Simulation summary

| crystal | space group | theory | formation enthalpy [eV atom⁻¹] | measured |
|---|---|---|---|---|
| zinc monoxide (ZnO) | #129 | r²SCAN+rVV10 | -1.33 | ZnO (hexagonal, P63mc): formation enthalpy -350.5 kJ/mol (298 K) |